DFT results

rhodium interstitial in amorphous Al3O3N, q = +1 e, averaged over the simulation cells; r2SCAN meta-GGA (remark: a learned potential made the glass); atoms-in-molecules charge of Rh at the migration TS 0.15 e; total spin moment at the transition state (TS) of the hop 0.0 Bohr magnetons; closest-atom distance from Rh in the transition-state configuration for migration 2.04 angstrom; transition-state strain energy of the glass matrix for migration 2.78 eV
ditantalum carbide (P-3m1), migration of the rhodium interstitial; r2SCAN meta-GGA; Q_Bader(Rh), lowest-energy state -1.67 e; μ(Rh) in the lowest-energy state 0 Bohr magnetons; relaxation volume in the lowest-energy state 19.3 Å^3; minimum Rh-Ta distance in the ground state 2.29 angstrom
adsorbate-free Rh(111), surface Rh atom (bonded to H and 9 Rh; level with the adsorbate-free surface's top heavy atom; one of 2 alike) beside the adsorbed product of the step OMe* → H2C=O* + H* (earlier: OMe is adsorbed alone), surface coverage 1.01 nm⁻²; r2SCAN on r2SCAN+rVV10 geometries (remark: the product may have lower forms); Q_Bader of Rh (ground state) -0.01 e; Q_Bader of Rh (final state, incl. core-hole charge) -0.13 e
TaSi2 (P6222), Rh on Ta's site; r2SCAN meta-GGA; net Bader charge of rhodium -0.66 e; Rh site moment, m(Rh) 0 Bohr magnetons; relaxation volume ΔV_rel -3.7 Å^3; shortest Rh-Si interatomic distance 2.57 angstrom; shortest Rh-Ta interatomic distance 3.24 angstrom